Calculated properties

AlIn$_5$As$_6$ (P$\bar{4}$m2, no. 115), at 6 GPa by DFT-r2SCAN → lattice constant a 4.151 Å, lattice constant c 17.62 Å, density 5.746 g/cm³, mean distance to the nearest neighbour 2.530 Å
ReMo$_3$S$_4$Se$_4$ (Pm, no. 6), -2.4% (001) biaxial strain by r2SCAN+D3(BJ) → lattice constant a 5.464 Å, lattice constant b 3.146 Å, lattice constant c 12.88 Å, density 6.890 g/cm³, mean distance to the nearest neighbour 2.420 Å, shortest distance from Mo to its first shell of neighbours 2.380 Å
RuTiO$_4$ (P2$_1$/c, no. 14), +1% (010) biaxial strain by DFT-PBE → lattice constant a 4.950 Å, lattice constant b 4.835 Å, lattice constant c 4.971 Å, density 5.945 g/cm³, mean distance to the nearest neighbour 1.987 Å, shortest distance from O to its first shell of neighbours 1.987 Å
AlScY$_2$O$_6$ (P4/mmm, no. 123) by DFT-PBE → lattice constant a 3.897 Å, lattice constant c 7.663 Å, density 4.932 g/cm³, mean distance to the nearest neighbour 2.048 Å